Calculated properties

| compound | system | theory | Ta-Ta bond length (min) [angstrom] | d$_{max}$(Ta–Ta) [angstrom] | distance from Ta to the nearest C atom of the adsorbate [angstrom] | maximum Ta–C bond distance to the adsorbate [angstrom] | d(Ta–N_ads) [angstrom] |
|---|---|---|---|---|---|---|---|
| bare Ta(110) surface | surface Ta atom (bonded to 10 Ta, and to 3 C and N of the adsorbate; 0.1 Å above the adsorbate-free surface's top heavy atom) beside intact adsorbed pyridine, coverage 0.81 per nm² | r2SCAN+rVV10 | 2.80 | 3.47 | 2.27 | 2.42 | 2.29 |